Sr2HfO4 in Pbam, (111) surface | DFT-r2SCAN | surface energy 0.88 J m⁻²
triclinic LaMo₅ReSe₂S₆ in P1, triclinic | DFT-r2SCAN | shear modulus 45.9 GPa | modulus of elasticity in tension 115 GPa
orthorhombic Ca₃Ta₂Nb₄O₁₂ in Pmm2, orthorhombic | DFT-r2SCAN | formation enthalpy -2.92 eV atom⁻¹
cubic Ca₃AlN in Pm3̄m, cubic, (100) facet | DFT-r2SCAN | surface energy 0.87 J m⁻²
ZnGeN2 in P-4m2 | DD-RSH-CAM with spin-orbit coupling | calculated electronic band gap 2.95 eV; vs lab value: ZnGeN2 (Pna21): band gap = 3.3 eV (approximate value)
VTcS4 in Pbcm | r2SCAN+rVV10 | calculated direct gap Eg^dir 0.97 eV
trigonal La₄Mg₂P₃S₂ in P3̄m1, trigonal | r2SCAN+rVV10 | ρ 4.74 g/cm^3 | ΔE vs. competing phases 20 meV/atom | energy of cohesion 5.16 eV atom⁻¹ | density of states at the Fermi level 0.35 per eV per atom
monoclinic Ca₅(BO₃)₃F in Cm, monoclinic, (001) facet | DFT-r2SCAN | surface energy 0.96 J m⁻²
monoclinic Sr₂Ca₄SnGeS₈ in Cm, monoclinic | r2SCAN+rVV10 | V/N 24.2 A^3/atom
cubic TaW₂Re in Fm3̄m, cubic | DFT-HSE06 | formation enthalpy -0.12 eV atom⁻¹
trigonal MgBeBN in P3̄m1, trigonal, (011̄2) facet | DFT-r2SCAN | surface energy 1.50 J m⁻²
Ti3ZnN in Pm-3m | DFT-r2SCAN | rms group velocity of electrons at the Fermi energy 2.90 10⁵ m/s | Drude plasma frequency for E ∥ a 3.12 eV | plasma frequency along the b axis 3.12 eV | intraband plasma frequency for c-axis polarisation 3.12 eV
trigonal Sr₂LaAlGe₂O₉ in P3m1, trigonal | DFT-HSE06 | calculated direct gap Eg^dir 4.10 eV
Lu3SiSe2 in P-3m1 | DFT-r2SCAN | calculated electronic band gap 0.00 eV
cubic Li₂NiSn in F4̄3m, cubic, spin-orbit: if heavy | the bands' velocities (r2SCAN, with PBEsol's spin-orbit correction) | r²SCAN intraband plasma frequency with spin-orbit coupling correction, if any 6.54 eV
triclinic MgCd₅Si₆P₁₂ in P1, triclinic | HSEsol | V/N 20.8 A^3/atom
triclinic HgCd₃Sb₃As₂P₃ in P1, triclinic | phonons at Γ and the response to a field (r2SCAN) | static dielectric constant used in AMSET 21.6 | effective polar optical phonon energy 11 meV
cubic SnGeSe₂ in P2₁3, cubic | r2SCANh | magnetic moment per atom 0.00 μB/atom
rhombohedral Ti₃B₂C₂ in R3̄m, rhombohedral | DFT-r2SCAN | magnetic moment per atom 0.00 μB/atom
rhombohedral WMoO₆ in R3, rhombohedral | r2SCAN+U | shear modulus 27 GPa | modulus of elasticity in tension 67 GPa
tetragonal Al₂BiP in I4̄2d, tetragonal | r2SCAN+rVV10 | magnetic moment per atom 0.00 μB/atom
tetragonal Ni₃InGa₂ in P4/mmm, tetragonal | DFT-PBEsol | magnetic moment per atom 0.00 μB/atom
cubic AcIn₃ in Pm3̄m, cubic, (111) facet | DFT-PBEsol | surface energy 0.73 J m⁻²
trigonal LaGeAsO₆ in P312, trigonal | DFT-HSE06 | calculated electronic band gap 5.84 eV
monoclinic HgMo₃Se₆ in C2/m, monoclinic, (001) facet | r2SCAN+rVV10 | surface energy 0.19 J m⁻²
monoclinic BiCuO₂ in P2₁/c, monoclinic, spin polarisation off | r2SCAN+U | V/N 15.8 A^3/atom
orthorhombic La₄O₂NTe₂F in C222, orthorhombic, gap: HSE06, wavelength: 193, period: 100, width: 30, height: 150 | Meep, on r2SCAN with the gap of HSE06 | WGP extinction ratio at 193 nm 27.5 dB | WGP transmission T (λ = 193 nm) 28 %
hexagonal MgMnGe₃O₈ in P6₃mc, hexagonal, (0001) facet | r2SCAN+U (remark: may be polar) | surface energy 0.90 J m⁻²
orthorhombic Ba₃PdO₄ in Cmcm, orthorhombic | r2SCAN+rVV10 | calculated electronic band gap 0.47 eV
tetragonal SrAgSF in P4/nmm, tetragonal | DFT-r2SCAN | formation enthalpy -2.27 eV atom⁻¹
alpha-cristobalite SiO₂ in P4₁2₁2, tetragonal, (112) facet | DFT-r2SCAN | surface energy 1.71 J m⁻²; vs lab value: SiO2 (amorphous): mean surface energy = 0.26 J/m² (296 K, total surface energy, anhydrous, heat of solution)
ScZr3N4 in Pm-3m | linear response in r2SCAN | electron-phonon mass enhancement parameter λ 0.60